amorphous SiO2 with 1.4 free OH per nm², one impact of a neutral 25 eV Ar atom, incident along the normal, on a line that passes 0.34 Å from O 0.6 Å below the top and 1.46 Å from Si 1.2 Å below the top, slab at 0 K, depths below the host's highest atom, negative above it / r2SCAN molecular dynamics (remark: the total energy wasn't well conserved; one trajectory, not a mean; a learned potential made the glass) / gain in potential energy (at 370.4 fs) 6.71 eV
clean W(110) surface, one impact of a neutral 25 eV Ar atom, θ = 0° from the surface normal, impact parameters b1 = 1.57 Å and b2 = 1.69 Å (both top-layer W), T_slab = 0 K, depth = 0 at the topmost host atom, negative above / r2SCAN molecular dynamics (remark: one trajectory, not a mean) / gain in potential energy (at 35 fs) 17.48 eV / gain in potential energy (at 61.9 fs) 9.29 eV / gain in potential energy (at 78.2 fs) 11.21 eV / gain in potential energy (at 91.7 fs) 12.09 eV / gain in potential energy (at 117.5 fs) 12.27 eV / gain in potential energy (at 130.5 fs) 13.74 eV